Simulation summary

tetragonal Ca<sub>2</sub>In<sub>2</sub>NSr<sub>2</sub> (#141) / MACE-MPA-0 (machine-learned potential) / volume 27.5 Å³/atom
tetragonal AuBr<sub>4</sub>Cl<sub>2</sub>CuRb<sub>2</sub> (#139) / DFT (PBEsol) / volume 29.0 Å³/atom